Calculated properties

Bi2OSe2 (space group P4/nmm), (102) surface, ending in Se over Se and O, from the bulk band edges
functional: r²SCAN+rVV10
electron affinity: 4.96 eV

RuSe2 (space group Pa-3), O on Se's site
functional: HSE06
remark: further charges may be stable
(+3/0) CTL above the VBM: 0.07 eV
(+3/0) CTL below the CBM: 1.19 eV

hexagonal beta-CuSCN, S self-interstitial
functional: r²SCAN with HSE06 band edges
0–0 transition energy for hole capture starting from charge state -1: 1.61 eV
d_FC (hole capture, initial charge state -1): 0.76 eV
average vibrational quantum for hole capture by a center of charge -1: 28 meV
lower bound on the Huang–Rhys factor S for hole capture in charge state -1: 27.3
classical barrier ΔE_b for non-radiative hole capture in the -1 charge state: 0.24 eV
emission peak energy for radiative hole capture in charge state -1: 0.85 eV

BiTeS (space group C2/m), (10-1) surface, ending in half a plane of S over Bi
functional: r²SCAN+rVV10
electron work function: 5.32 eV

CaSrTeSe (space group R3m, rhombohedral), N substituting for Se, optimal growth conditions for forming the defect
functional: r²SCAN+rVV10 with HSE06 band edges
remark: further charges may be stable
defect formation energy at mid-gap: 1.74 eV

beta-Ga2Se3 (space group Cc), Mg on Ga's site, site 4a at 0 0.09 0
functional: r²SCAN with HSE06 band edges
remark: further charges may be stable
number of unpaired electrons in the 0 charge state: 1
number of unpaired electrons in the -1 charge state: 0.00

MgCaSrSbP (130) surface (space group Cmc2_1, orthorhombic), outermost layer Ca, subsurface Mg
functional: r²SCAN+rVV10
isotropic surface stress f (tensile positive): 0.4 N/m

ZnCd2O3 (space group Imm2, orthorhombic), Li substituting for Cd
functional: r²SCAN with HSE06 band edges
remark: further charges may be stable
number of unpaired electrons in the 0 charge state: 1
number of unpaired electrons in the -1 charge state: 0.00

Zn2MgS3 (010) surface (space group Cmc2_1, orthorhombic), outermost layer Zn2MgS3, subsurface Zn2MgS3, from the bulk band edges
functional: r2SCAN
electron affinity: 3.24 eV

Ir3Mg3Si8 (111) surface (space group F-43m, cubic), outermost layer 3 Ir, subsurface Si
functional: r2SCAN
electron work function: 4.28 eV

Sc2O2S (space group P6_3/mmc, hexagonal), O self-interstitial
functional: r²SCAN with HSE06 band edges
remark: further charges may be stable
(0/−2) CTL above the VBM: 1.32 eV
(0/−2) CTL below the CBM: 1.87 eV

InPd3Ca2 (01-12) surface (space group R-3m, rhombohedral), outermost layer PdIn, subsurface Ca and, on the other side, outermost layer Ca, subsurface 2 Pd
functional: r2SCAN
surface energy averaged over both terminations: 1.04 J/m^2
average of the principal surface stresses (mean of both faces, tension positive): 1.2 N/m

OsCa3LiO6 (space group R-3c, rhombohedral), neutral O vacancy, at the O-rich extreme
functional: r2SCAN
E_f: 4.96 eV

NaCa2IO6 (space group P21/c), Na on Ca's site
functional: r²SCAN with HSE06 band edges
remark: further charges may be stable
number of unpaired electrons in the 0 charge state: 1
number of unpaired electrons in the -1 charge state: 0.00

W2Mg4O9 (001) surface (space group C2/c, monoclinic), outermost layer Mg, subsurface 3 O, from the bulk band edges
functional: HSE06
ionization potential: 3.05 eV

VMn3Te8 (space group R-3m, rhombohedral)
functional: r²SCAN+rVV10
monolayer total magnetic moment: 10.67 μB per formula unit
monolayer thickness excluding van der Waals radii: 3.21 angstrom
single-layer strain on separation from the parent crystal: -1.2 %
centre-to-centre layer separation in the crystal: 6.39 angstrom
minimum interlayer atom–atom distance: 3.93 angstrom